Calculated properties

Task: estimate the DFT-HSE06 result for a (11-20) slab of CoPtGe4 (R-3m, No. 166) (t_film = 8.1 Å).
Answer: work function 4.9 eV

Q: What does DFT (LDA) give for a (010) surface slab of TiSi (approx. thickness 8 Å, Ta instead of the outermost Ti)?
A: The work function is 4.2 eV.